We ran transition-state theory on optB88-vdW//r²SCAN+rVV10 on the reaction WCl5 → WCl4* + Cl* at a full inhibitor layer of aniline (bound by aniline → C6H6N* + ½ H2; 2.7 per nm²), less one molecule per cell, on bare W(110) slab (1.48 nm² cell, gas at 10 Pa) (remark: not checked against measurements; an upper limit; with estimated vibrations) and found that its log10 of the reaction probability per collision (400 °C) is 0.0.